First-principles data

1. Ba3La4O9 (R32): r2SCAN+D4 mean electronic relative permittivity 3.970, long-wavelength refractive index (mean over directions) 1.992, birefringence (extraordinary less ordinary index) -0.014
2. BaSrPdPtH8 (Cm): r²SCAN mean electronic relative permittivity 4.700, long-wavelength refractive index (mean over directions) 2.168